Calculated properties

La2CoPd3As4 [P-4m2, no. 115] / DFT (r2SCAN) / 4d orbital population per Pd atom (occupied states) 9.2 / centroid of the occupied Pd 4d PDOS (EF = 0) -3.84 eV / 4s orbital population per As atom (occupied states) 1.6 / centroid of the occupied As 4s PDOS (EF = 0) -11.58 eV / 4p orbital population per As atom (occupied states) 3.6 / centroid of the occupied As 4p PDOS (EF = 0) -3.92 eV
LaPdAl3 [Pnma, no. 62] / DFT (r2SCAN) / 3p orbital population per Al atom (occupied states) 2.1 / centroid of the occupied Al 3p PDOS (EF = 0) -2.91 eV
LaRh6In5 [Cmmm] / DFT (r2SCAN) / 5s orbital population per In atom (occupied states) 1.0 / centroid of the occupied In 5s PDOS (EF = 0) -6.68 eV / 5p orbital population per In atom (occupied states) 2.0 / centroid of the occupied In 5p PDOS (EF = 0) -3.83 eV
Sr3Au2Si4 [C2/m, no. 12] / DFT (r2SCAN) / 5d orbital population per Au atom (occupied states) 9.7 / centroid of the occupied Au 5d PDOS (EF = 0) -5.31 eV / 3p orbital population per Si atom (occupied states) 3.5 / centroid of the occupied Si 3p PDOS (EF = 0) -2.82 eV
YNiP [P6_3/mmc, no. 194] / DFT (r2SCAN) / 4d orbital population per Y atom (occupied states) 2.1 / centroid of the occupied Y 4d PDOS (EF = 0) -2.93 eV / 3d orbital population per Ni atom (occupied states) 8.9 / centroid of the occupied Ni 3d PDOS (EF = 0) -2.13 eV / 3p orbital population per P atom (occupied states) 4.0 / centroid of the occupied P 3p PDOS (EF = 0) -4.01 eV
AgAu4Ga [Imma, no. 74] / DFT (r2SCAN) / 4p orbital population per Ga atom (occupied states) 2.3 / centroid of the occupied Ga 4p PDOS (EF = 0) -4.52 eV
Fe6NiIr [Cmmm, no. 65] / DFT (r2SCAN) / 3d orbital population per Fe atom (occupied states) 6.7 / centroid of the occupied Fe 3d PDOS (EF = 0) -2.90 eV / 3d orbital population per Ni atom (occupied states) 8.7 / centroid of the occupied Ni 3d PDOS (EF = 0) -3.18 eV / 5d orbital population per Ir atom (occupied states) 8.1 / centroid of the occupied Ir 5d PDOS (EF = 0) -3.62 eV
NiAsP [P2_1/c, no. 14] / DFT (r2SCAN) / 3d orbital population per Ni atom (occupied states) 8.7 / centroid of the occupied Ni 3d PDOS (EF = 0) -3.19 eV / 4s orbital population per As atom (occupied states) 1.7 / centroid of the occupied As 4s PDOS (EF = 0) -11.35 eV / 4p orbital population per As atom (occupied states) 3.4 / centroid of the occupied As 4p PDOS (EF = 0) -4.00 eV
CrMn2ZnN [P4/mmm, no. 123] / DFT (r2SCAN) / 3d orbital population per Cr atom (occupied states) 5.1 / centroid of the occupied Cr 3d PDOS (EF = 0) -2.29 eV / 3d orbital population per Mn atom (occupied states) 5.6 / centroid of the occupied Mn 3d PDOS (EF = 0) -3.00 eV / 3d orbital population per Zn atom (occupied states) 10 / centroid of the occupied Zn 3d PDOS (EF = 0) -7.43 eV
Ta2W3 [P4/mmm, no. 123] / DFT (r2SCAN) / 5d orbital population per Ta atom (occupied states) 4.0 / centroid of the occupied Ta 5d PDOS (EF = 0) -2.19 eV / 5d orbital population per W atom (occupied states) 5.0 / centroid of the occupied W 5d PDOS (EF = 0) -2.28 eV
Hf2MnGa6 [C2/m, no. 12] / DFT (r2SCAN) / 4p orbital population per Ga atom (occupied states) 2.2 / centroid of the occupied Ga 4p PDOS (EF = 0) -3.86 eV
MnAu2Zn5 [I4/mmm] / DFT (r2SCAN) / 3d orbital population per Mn atom (occupied states) 5.9 / centroid of the occupied Mn 3d PDOS (EF = 0) -2.79 eV / 5d orbital population per Au atom (occupied states) 9.8 / centroid of the occupied Au 5d PDOS (EF = 0) -5.09 eV / 3d orbital population per Zn atom (occupied states) 10 / centroid of the occupied Zn 3d PDOS (EF = 0) -7.72 eV
Pd5AuBi4 [I4, no. 79] / DFT (r2SCAN) / 4d orbital population per Pd atom (occupied states) 9.4 / centroid of the occupied Pd 4d PDOS (EF = 0) -2.81 eV / 5d orbital population per Au atom (occupied states) 9.7 / centroid of the occupied Au 5d PDOS (EF = 0) -4.61 eV / 6s orbital population per Bi atom (occupied states) 1.8 / centroid of the occupied Bi 6s PDOS (EF = 0) -10.93 eV
Y2IrPtIn4 [Amm2, no. 38] / DFT (r2SCAN) / 5s orbital population per In atom (occupied states) 1.1 / centroid of the occupied In 5s PDOS (EF = 0) -6.14 eV / 5p orbital population per In atom (occupied states) 2.2 / centroid of the occupied In 5p PDOS (EF = 0) -3.07 eV
LaGd(PO4)2 [I-4m2, no. 119] / DFT (r2SCAN) / 5d orbital population per La atom (occupied states) 1.1 / occupied La 5d band center relative to the valence band maximum -3.21 eV / 4f orbital population per La atom (occupied states) 0.2 / occupied La 4f band center relative to the valence band maximum -2.00 eV / 5d orbital population per Gd atom (occupied states) 1.1 / occupied Gd 5d band center relative to the valence band maximum -3.16 eV
BaNd2CuO5 [P4/mbm] / r2SCAN+U / 2p orbital population per O atom (occupied states) 5.0 / occupied O 2p band center relative to the valence band maximum -2.26 eV